Simulation summary

When PdPt2NiSi4 [Pm] is calculated with DFT-PBEsol, the volume is 14 Å³ per atom.
We ran DFT-r2SCAN on Sr3ScMnO6 [#15] and found that its largest spin moment on one atom is 3.660 μB.
When ScGaAlN3 [#156] is calculated with MACE-MPA-0+D3(BJ) (machine-learned potential) (remark: without LO-TO splitting), the highest zone-center phonon is 689 cm⁻¹.
When WSn3O8 [Pmmm] is calculated with DFT-PBEsol, the volume is 12 Å³ per atom.
We ran DFT-PBEsol on a sheet of NiFePBr (+1.6% uniaxial strain in its plane, at right angles to a shortest lattice vector, other dimensions held) and found that its density of states within about 0.2 eV of the Fermi level is 0.633 states/eV per atom, its energy relative to the unstrained cell is 1.770 meV/atom and its uniaxial stress, positive in tension is 1.052 N/m.
When ordered GeS0.5Te0.5 [#8] (-1.2% uniaxial strain along [100]) is calculated with DFT-PBE (remark: doubtful), the electron effective mass is 0.19 electron masses.
When Ga2AlInS6 [#8] is calculated with DFT-r2SCAN, the volume is 21 Å³ per atom.
We ran DFT-PBE on ZrVS4 [#187] (-0.5% biaxial strain in the (0001) plane) and found that its magnetic moment is 0.1 μB per atom.